We ran PET-OMat-S (machine-learned potential) on Pt3Ni5Rh6 (space group Amm2) and found that its bulk modulus is 216 GPa. We ran MACE-MPA-0 (machine-learned potential) on Zn3Sr (space group R-3m) and found that its bulk modulus is 41 GPa. We ran DFT (PBEsol) on Ru5Nb4Ta (space group P4/m) and found that its bulk modulus is 254 GPa. When Ag4PtNb (space group P2/m) is calculated with DFT (r2SCAN), the bulk modulus is 145 GPa. We ran HISS on Sc3Hf5P8 (space group R-3m) and found that its bulk modulus is 139 GPa. When Cu2LaAsP (space group Cmcm) is calculated with MACE-MPA-0 (machine-learned potential), the bulk modulus is 85 GPa. We ran DFT (PBEsol) on Ni5Pd2Fe (space group I4/mmm) and found that its bulk modulus is 217 GPa. We ran hybrid DFT (HSE06) on AlCd2AgTe4 (space group I-42m) and found that its bulk modulus is 42 GPa. We ran PET-OMat-S (machine-learned potential) on Ga4Cu16Sc3Gd (space group P-43m) and found that its bulk modulus is 109 GPa. When Ru8SiGe3 (space group Pm) is calculated with PET-OMat-S (machine-learned potential), the bulk modulus is 235 GPa. When Pt4TaHf3Si4 (space group Pm) is calculated with PET-OMAD-S (machine-learned potential), the bulk modulus is 197 GPa. We ran DFT (PBEsol) on PdSrTe (space group P-6m2) and found that its bulk modulus is 60 GPa. We ran DFT (PBEsol) on NiRhV6 (space group Pm-3) and found that its bulk modulus is 227 GPa. We ran PET-OMat-S (machine-learned potential) on Li (space group Im-3m) and found that its bulk modulus is 13 GPa. Experiment gives Li (Im-3m) a bulk modulus of 11.6 GPa (isothermal). We ran DFT (PBEsol) on ZnPb3SSe3 (space group Amm2) and found that its bulk modulus is 41 GPa. When Ti2Zr2Hf3N7 (space group C2/m) is calculated with DFT (r2SCAN), the bulk modulus is 272 GPa. We ran PET-MAD-S 1.6 (machine-learned potential) on Ag2V2TiS6 (space group C2/m) and found that its bulk modulus is 62 GPa. We ran DFT (PBEsol) on Al2PdCaSi (space group Fmm2) and found that its bulk modulus is 92 GPa. When ScInSi2O7 (space group Imma) is calculated with DFT (PBEsol), the bulk modulus is 252 GPa. We ran DFT (r2SCAN) on Sc4ZrTaCo6 (space group I4/mmm) and found that its bulk modulus is 123 GPa. We ran MEAM (force field) on CoFe5Mn2 (space group P3m1) and found that its bulk modulus is 170 GPa. When Ni5Cr (space group P4/mmm) is calculated with MEAM (force field), the bulk modulus is 185 GPa. When Ga2GeSe (space group I-42d) is calculated with SevenNet-0 (machine-learned potential), the bulk modulus is 37 GPa. When SrV2O6 (space group C2/m) is calculated with DFT (r2SCAN) (remark: doubtful: two programs disagree under PBEsol), the bulk modulus is 79 GPa. When In2Ag4Au5 (space group Pbam) is calculated with DFT (PBEsol), the bulk modulus is 118 GPa. We ran PET-OMat-S (machine-learned potential) on MoGd6O12 (space group R-3) and found that its bulk modulus is 134 GPa. We ran DFT (PBEsol) on In4TeS3 (space group Pm) and found that its bulk modulus is 32 GPa. When chalcopyrite BeSiAs2 is calculated with MACE-MPA-0+D3(BJ) (machine-learned potential), the bulk modulus is 88 GPa. When Hf3Ca2O8 (space group C2/m) is calculated with MACE-MPA-0 (machine-learned potential), the bulk modulus is 118 GPa. We ran DFT (PBEsol) on ScLa2Te2S2 (space group I4/mmm) and found that its bulk modulus is 68 GPa. We ran PET-OMat-S (machine-learned potential) on Mo4NbTa3 (space group Im-3m) and found that its bulk modulus is 219 GPa. We ran SOGGA11 on BaGeAsP (space group I212121) and found that its bulk modulus is 41 GPa.